First-principles data

Calculations on Pt substituting for Pd in a sheet of FePd2O6 (1 in 8) with MS-B86bl yield an electronic density of states near the Fermi level (within about 0.4 eV) of 0.193 states/eV per atom, a spin polarisation near the Fermi level of -94.32 %, a cell spin magnetic moment of 8 μB and a maximum spin magnetic moment on a single atom of 1.851 μB.